In2BiTe in R-3m
functional: PBEsol + SOC
superconducting gap Δ: 0.43 meV
relative spread of the superconducting gap: 17 %
London penetration length: 47 nm
coherence length in the superconducting state: 230 nm
electronic specific heat coefficient γ including electron-phonon enhancement: 8.3 mJ/(K² mol of formula units)
Fermi-level density of states g(EF) summed over spin: 0.49 per eV per atom

hexagonal Y3PdPt2In3 in No. 189
functional: DFT (r2SCAN)
superconducting gap Δ: 0.43 meV
relative spread of the superconducting gap: 44 %
London penetration length: 63 nm
coherence length in the superconducting state: 120 nm
electronic specific heat coefficient γ including electron-phonon enhancement: 30 mJ/(K² mol of formula units)
Fermi-level density of states g(EF) summed over spin: 0.85 per eV per atom

tetragonal SrAuIn3 in No. 107
functional: DFT (r2SCAN)
superconducting gap Δ: 0.044 meV
London penetration length: 42 nm
coherence length in the superconducting state: 3100 nm
electronic specific heat coefficient γ including electron-phonon enhancement: 6.4 mJ/(K² mol of formula units)
Fermi-level density of states g(EF) summed over spin: 0.38 per eV per atom
unscreened plasma energy ħω_pl: 5.7 eV

rhombohedral In3Te4 in No. 166
functional: PBEsol + SOC
superconducting gap Δ: 0.027 meV
London penetration length: 73 nm
coherence length in the superconducting state: 4100 nm
electronic specific heat coefficient γ including electron-phonon enhancement: 5.0 mJ/(K² mol of formula units)
Fermi-level density of states g(EF) summed over spin: 0.21 per eV per atom
unscreened plasma energy ħω_pl: 3.2 eV

BaGe6 in Cmcm
functional: DFT (r2SCAN)
superconducting gap Δ: 0.40 meV
relative spread of the superconducting gap: 36 %
London penetration length: 57 nm
coherence length in the superconducting state: 220 nm
electronic specific heat coefficient γ including electron-phonon enhancement: 9.6 mJ/(K² mol of formula units)
Fermi-level density of states g(EF) summed over spin: 0.35 per eV per atom

tetragonal Hf2Ga in No. 140
functional: PBEsol + SOC
superconducting gap Δ: 0.14 meV
relative spread of the superconducting gap: 53 %
London penetration length: 59 nm
coherence length in the superconducting state: 380 nm
electronic specific heat coefficient γ including electron-phonon enhancement: 9.0 mJ/(K² mol of formula units)
Fermi-level density of states g(EF) summed over spin: 0.85 per eV per atom

tetragonal ThRhSi3 in No. 107
functional: PBEsol + SOC
superconducting gap Δ: 0.027 meV
London penetration length: 60 nm
coherence length in the superconducting state: 3100 nm
electronic specific heat coefficient γ including electron-phonon enhancement: 5.4 mJ/(K² mol of formula units)
Fermi-level density of states g(EF) summed over spin: 0.33 per eV per atom
unscreened plasma energy ħω_pl: 3.9 eV

YZn3 in Pnma
functional: DFT (r2SCAN)
superconducting gap Δ: 0.050 meV
London penetration length: 63 nm
coherence length in the superconducting state: 1500 nm
electronic specific heat coefficient γ including electron-phonon enhancement: 5.5 mJ/(K² mol of formula units)
Fermi-level density of states g(EF) summed over spin: 0.41 per eV per atom
unscreened plasma energy ħω_pl: 3.8 eV